Computed values

Calculations on the first transition state in the aqueous cleavage of the In-N bond of InCl2(H2O)-NHIn(OH)2(H2O) (a cluster model of InN) by H2O2 (keeping its O-O bond) (3 further explicit waters, etchant at 1 mol/L, a path on which the metal first binds the new group; at this point: In-O forms and H transfer) with B3LYP-D4/C-PCM yield a In-N distance (bond to the leaving group) of 2.181 Å, a magnitude of the imaginary frequency of 572 cm-1, a In-O distance (forming bond) of 2.443 Å and an angle between the forming bond and the bond to the leaving group of 80 degrees.